{"compound": "InK₄I₃Br₂", "space_group": "No. 12", "system": "+1% uniaxial strain along [010]", "method": "DD-r2SCANH", "calculated minimum direct energy gap [eV]": 4.658}
{"compound": "Sn₂ZnBeAs₄", "space_group": "No. 82", "method": "Hartree-Fock", "calculated minimum direct energy gap [eV]": 6.597}
{"compound": "GaTaSeCl₄", "space_group": "No. 5", "system": "-2% uniaxial strain along [100]", "method": "rVV10", "calculated minimum direct energy gap [eV]": 1.891}
{"compound": "Al₇P₂As₂Sb₃", "space_group": "No. 119", "method": "DFT-PBEsol", "calculated minimum direct energy gap [eV]": 0.780}